Computed values

Formula & Space group & System & Theory & Remark & E_surf [J/m²] \\
\hline
tetragonal SrPtAgGa2(100) surface & P4/nmm, no. 129 & 4.4 Å thick film & PET-OMat-S (machine-learned potential) & - & 0.66 \\
tetragonal Pt2Ni5(001) surface & I4/mmm, no. 139 & 12.0 Å thick film & MEAM (force field) & - & 2.12 \\
tetragonal AgHg2BSe4(100) surface & I-4, no. 82 & 14.4 Å thick film & r2SCAN+D4 & doubtful: it includes the strain energy of another functional's geometry & 0.53 \\
orthorhombic Ba6Au2Al(100) surface & Fmmm, no. 69 & 8.5 Å thick film & HISS & doubtful: it includes the strain energy of another functional's geometry & 0.38 \\
rhombohedral Ga4AlP3As2(11-20) surface & R3m, no. 160 & 5.9 Å thick film & r2SCAN & - & 0.90 \\
tetragonal Mg4MnPd5(110) surface & P4/mmm, no. 123 & 4.3 Å thick film & SevenNet-l3i5 (machine-learned potential) & not the ground state & 1.03 \\
Au2Zn3 & P-3m1 & (11-20) surface, 8.6 Å film & r2SCAN+D3(BJ) & - & 1.22 \\
cubic IrCo2Ga(110) surface & F-43m, no. 216 & 4.1 Å thick film & PBEsol & - & 2.00 \\
orthorhombic SrCo2GeN(100) surface & Cmcm, no. 63 & 3.9 Å thick film & r2SCAN+rVV10 & - & 1.57 \\
monoclinic Sc3SbSe2(010) surface & C2/c, no. 15 & 5.9 Å thick film & r2SCAN+SOC & doubtful: it includes the strain energy of another functional's geometry & 0.92 \\
hexagonal CdZn2S2Se(10-10) surface & P63mc, no. 186 & 3.4 Å thick film & SevenNet-l3i5 (machine-learned potential) & - & 0.23 \\
MnCu2Al Heusler alloy(110) surface & - & 8.3 Å thick film & LDA & doubtful: it includes the strain energy of another functional's geometry & 1.93 \\
cubic NaTl2AlF6(110) surface & Fm-3m, no. 225 & 5.9 Å thick film & vdW-DF3-opt2 & doubtful: it includes the strain energy of another functional's geometry & 0.46 \\
Mn2HfWO8 & Cmmm & (010) surface, 7.0 Å film & HSE06 & not the ground state & 0.18 \\
tetragonal AgCu5(110) surface & P4/mmm, no. 123 & 7.5 Å thick film & r2SCAN+SOC & doubtful: it includes the strain energy of another functional's geometry & 1.48 \\
Ca3Sn & P63/mmc & (0001) surface, 8.3 Å film & HSE06 & doubtful: it includes the strain energy of another functional's geometry & 0.66 \\
IrIn3 & Cmcm & (010) surface, 9.6 Å film & PBEsol & - & 0.92 \\
tetragonal Rb2CdCl2Br2(001) surface & I4/mmm, no. 139 & 8.4 Å thick film & PBEsol & - & 0.08 \\
orthorhombic La2Ru2Al(100) surface & Immm, no. 71 & 4.0 Å thick film & rev-vdW-DF2 & doubtful: it includes the strain energy of another functional's geometry & 1.21 \\
orthorhombic Sc7Ge2Te2(010) surface & Imm2, no. 44 & 20.6 Å thick film & r2SCAN & - & 1.48 \\
tetragonal Mg4ScRh5(110) surface & P4/mmm, no. 123 & 6.6 Å thick film & r2SCAN+SOC & doubtful: it includes the strain energy of another functional's geometry & 1.77 \\
Ti2VSi2Ge & Cmmm & (100) surface, 10.6 Å film & HSE06 & doubtful: it includes the strain energy of another functional's geometry & 1.62 \\
tetragonal HfNbPd(100) surface & P4/nmm, no. 129 & 5.1 Å thick film & r2SCAN & - & 2.28 \\
tetragonal LiAg3Cl4(100) surface & I-42m, no. 121 & 8.7 Å thick film & HSE06 & - & 0.29 \\
orthorhombic YScGe2(010) surface & Pmc21, no. 26 & 11.1 Å thick film & PBEsol & - & 1.62 \\
rhombohedral Sc2PBi(11-20) surface & R-3m, no. 166 & 3.8 Å thick film & r2SCAN & - & 0.94 \\
monoclinic Ba2CaAg2S4(010) surface & C2/m, no. 12 & 8.1 Å thick film & vdW-DF-C09 & doubtful: it includes the strain energy of another functional's geometry & 1.17 \\
tetragonal SrCaNb2O6(100) surface & I-42m, no. 121 & 5.6 Å thick film & r2SCAN+rVV10 & - & 1.52 \\
monoclinic fergusonite LuNbO4(010) surface & - & 10.8 Å thick film & HSE06 & - & 1.23 \\
tetragonal SrHfIr2Al(100) surface & I-4m2, no. 119 & 17.0 Å thick film & PBEsol & - & 1.51 \\
hexagonal Mn2ZnC(10-10) surface & P63/mmc, no. 194 & 12.2 Å thick film & MACE-MPA-0 (machine-learned potential) & - & 2.27 \\
hexagonal IrAl2(10-10) surface & P-62m, no. 189 & 12.3 Å thick film & PET-OMAD-S (machine-learned potential) & - & 1.90 \\